First-principles data

DD-RSH-CAM gives a Te substitutional on I in triclinic NaH4O2I (P-1) (on 1 of 6 sublattice sites) (remark: doubtful) a calculated max. energy gap near EF of 3.510 eV.